Calculated properties

The solute element Co at the (0001)-oriented free surface of hexagonal Ru (space group P6₃/mmc, No. 194) (substitutional Co on a mid-terrace top-layer Ru site, one every 8.1 Å along the step direction, B-type step (close-packed, triangular microfacet), unreconstructed stepped (011̄9) surface with alternating A/B steps and terraces averaging 10.5 Å wide) was studied in RPBE on rescaled PBEsol geometries, where its local magnetic moment on Co equals 1.5 μB.